DFT results

Q: What does EAM (force field) give for hcp Ru (space group P63/mmc) (+2.25% shear strain between [1-100] and [0001])?
A: The strain energy is 4.268 meV per atom and the shear stress is 4.497 GPa.

Q: What does hybrid DFT (HSE06) give for Fe1 O6 Sc2 V1 (space group R3, rhombohedral) (-1.6% (0001) biaxial strain)?
A: The cell volume per atom is 11 Å^3/atom.

Q: What does PET-OMat-S (machine-learned potential) give for Al4 Co1 Ir1 Ni2 (space group I4mm, tetragonal)?
A: The VRH shear modulus G is 67.70 GPa, the E_VRH is 179.9 GPa, the elastic tensor component C11 is 289.1 GPa, the elastic tensor component C12 is 69.92 GPa, the elastic tensor component C13 is 162.6 GPa and the elastic tensor component C33 is 202.5 GPa.

Task: estimate the DFT-PBEsol result for Hg4 Mg1 Te7 Zn2 (space group Imm2, orthorhombic).
Answer: formation energy per atom -0.3 eV/atom

Q: What does PET-OMat-S (machine-learned potential) give for Fe3 Mn2 Ni3 Pd2 (space group P4/mmm, tetragonal)?
A: The bulk modulus B_0 is 166 GPa.

Task: estimate the DFT-PBEsol result for B3 Zr2 (space group Cmcm, orthorhombic).
Answer: bulk modulus B_0 215 GPa

Task: estimate the BEEF-vdW result for C1 In2 Pb1 (space group P63/mmc, hexagonal).
Answer: DOS near E_F (about ±0.2 eV) 0.351 states/eV per atom

Q: What does hybrid DFT (HSE06) give for Au2 Cs3 I1 (space group C2/m, monoclinic) (atomic ordering with C2/m symmetry)?
A: The energy relative to the ordered Immm structure is -0.552 meV per atom.

Q: What does AM05 give for C2 Nb1 Ti5 (space group Pm, monoclinic) (remark: doubtful: it includes the strain energy of another functional's geometry)?
A: The formation energy per atom is -0.4 eV/atom.

Task: estimate the BLYP result for C1 Sn1 Ta1 Zr1 (space group P3m1, trigonal) (P3m1-ordered, unlike-pair fraction 17%).
Answer: DOS near E_F (about ±0.4 eV) 0.468 states/eV per atom

Q: What does PBEsol+DMFT give for Co3 Ir1 Ni3 (space group R3m, rhombohedral)?
A: The theoretical electronic band gap is 0.0 eV.

Q: What does DFT (r2SCAN) give for ferrous pyrophosphate (Fe2P2O7) (space group C2/m, monoclinic) ([010] axis strained uniaxially by +0.5%)?
A: The net magnetization is 0.7 Bohr magnetons per atom.

Task: estimate the DFT (r2SCAN) result for ErAgTe2 (space group P-421m) (at 4 GPa).
Answer: net magnetization 0.7 Bohr magnetons per atom

Q: What does rSCAN give for In2 Rh1 (space group Fm-3m, cubic)?
A: The DOS near E_F (about ±0.2 eV) is 0.494 states/eV per atom and the ⟨v_F⟩ is 8.890 10⁵ m/s.

Task: estimate the r2SCAN+D3(BJ) result for Cl1 I1 Zr1 (space group P-1, triclinic) (remark: doubtful).
Answer: average electron effective mass 0.87 m₀

Task: estimate the MACE-MPA-0 (machine-learned potential) result for Co1 Cr1 Fe2 (space group I-4m2, tetragonal).
Answer: lowest q = 0 optical phonon frequency ν_opt (minus sign if imaginary) 113.2 cm-1